DFT results

At the DFT (PBE) level, KMnS$_2$ (I$\bar{4}$2d, #122) shows a cell volume per atom of 24.3 Å³/atom.
According to r2SCAN+rVV10, LiMnH$_2$F$_6$ (P1, #1) has a cell volume per atom of 10.2 Å³/atom.